Si substituting for Al at the metastable form of the coincidence interface of IrAl(110) with O-terminated α-quartz SiO2(0001), one solute atom per 1.27 nm², matched at 10:6 surface cells, rotated by 0°, SiO2 strained by 1.4% and -0.6% by RPBE (remark: not checked against measurements; an idealized interface, with no sites tried inside the SiO2; the partner has distorted; the clean interface may be only metastable) → E_seg at the most stable segregation site, relative to a substitutional site in bulk IrAl (negative if bound) -1.25 eV
substitutional Cu at the Al site of the Σ5 (310)[001] symmetric tilt grain boundary in CsCl-type IrAl, substituting on the most compressed Al site, one solute atom per 0.85 nm² by r2SCAN (remark: not checked against measurements) → solute segregation energy, referenced to a substitutional site in bulk IrAl (negative values favour segregation) 0.93 eV